Computed values

According to r²SCAN, the (10$\bar{1}$1) AgAl surface (R$\bar{3}$m) (5.1 Å film) (remark: doubtful) has an electronic DOS in a window of about ±0.2 eV centered on the Fermi energy of 0.325 states/eV per atom. According to PBE+rVV10L, the (110) Li$_{2}$AuGa surface (F$\bar{4}$3m) (10.9 Å film) has an electronic DOS in a window of about ±0.2 eV centered on the Fermi energy of 0.358 states/eV per atom. According to r²SCAN, a slab model of the (11$\bar{2}$0) surface of ZrWC$_{2}$ (about 9 Å thick (on the ordered crystal's own axes), with Mo for the outermost W) has an electronic DOS in a window of about ±0.2 eV centered on the Fermi energy of 0.503 states/eV per atom. At the PBEsol level, the (110) surface of bcc Fe (Im-3m) (11.8 Å film) shows an electronic DOS in a window of about ±0.2 eV centered on the Fermi energy of 1.056 states/eV per atom, an electron spin polarization in an energy window around E$_{F}$ of 23.93 % and a maximum local spin moment of 2.423 Bohr magnetons. At the PBE level, LiZrNbCu (Pmm2) shows an electronic DOS in a window of about ±0.2 eV centered on the Fermi energy of 0.821 states/eV per atom, a Hill-averaged shear modulus G$_{H}$ of 34.86 GPa and a Young's modulus (Voigt–Reuss–Hill average) of 93.11 GPa. At the PBE level, the (110) Fe$_{2}$CoNi surface (P4/mmm) (6.1 Å film) shows an electronic DOS in a window of about ±0.2 eV centered on the Fermi energy of 0.817 states/eV per atom, an electron spin polarization in an energy window around E$_{F}$ of -54.17 % and a maximum local spin moment of 3.017 Bohr magnetons. According to rev-vdW-DF2, the (100) surface of LaPd2Sb2 (P4/nmm) (4.6 Å film) has an electronic DOS in a window of about ±0.2 eV centered on the Fermi energy of 0.581 states/eV per atom. According to PBEsol, the (110) surface of OsRuB4 (Pmm2) (9.7 Å film) has an electronic DOS in a window of about ±0.2 eV centered on the Fermi energy of 0.310 states/eV per atom.